Task: estimate the r²SCAN+SOC result for Ta2HfMoP4 (P3m1) (on the lattice of Ta2NbMoP4).
Answer: density of states within about 0.2 eV of the Fermi level 0.261 states/eV per atom

Q: What does HSE06 give for monoclinic CuAl3 (P2_1/m, No. 11) (at the lattice parameters of AgAl3) (remark: doubtful: the k-mesh, or the interpolation on it, may be too coarse)?
A: The density of states within about 0.2 eV of the Fermi level is 0.322 states/eV per atom.

Q: What does HSE06 give for tetragonal RbCdP (P4/nmm, No. 129) (at the lattice parameters of RbZnP)?
A: The theoretical smallest direct gap is 1.362 eV.

Q: What does HSE06 give for CaCu4P2 (R-3m) (-0.5% biaxial strain in the (0001) plane)?
A: The theoretical band gap is 0.00 eV.